Calculations on Mn2Zr2CSi2 (space group I4/mmm) with SevenNet-l3i5 (machine-learned potential) yield a shear modulus (Hill average) of 48.94 GPa, a Young's modulus (Hill average) of 131.6 GPa, an elastic constant C11 of 213.3 GPa, an elastic constant C12 of 97.15 GPa, an elastic constant C13 of 99.53 GPa and an elastic constant C33 of 252.9 GPa.
Calculations on SrCuZnGe2 (space group I-4m2) with PET-OMat-S (machine-learned potential) yield a shear modulus (Hill average) of 35.39 GPa, a Young's modulus (Hill average) of 89.00 GPa, an elastic constant C11 of 117.6 GPa, an elastic constant C12 of 25.35 GPa, an elastic constant C13 of 37.55 GPa and an elastic constant C33 of 114.8 GPa.
With r²SCAN, we obtain for TlRhTaLi (space group F-43m) a shear modulus (Hill average) of 57.45 GPa, a Young's modulus (Hill average) of 153.4 GPa, an elastic constant C11 of 200.0 GPa, an elastic constant C12 of 132.4 GPa and an elastic constant C44 of 81.92 GPa.
With GFN1-xTB (tight binding), we obtain for HgCu7 (space group Fm-3m) a shear modulus (Hill average) of 10.70 GPa, a Young's modulus (Hill average) of 30.26 GPa, an elastic constant C11 of 65.72 GPa, an elastic constant C12 of 55.13 GPa, an elastic constant C44 of 17.08 GPa and a Poisson's ratio (Hill average) of 0.414.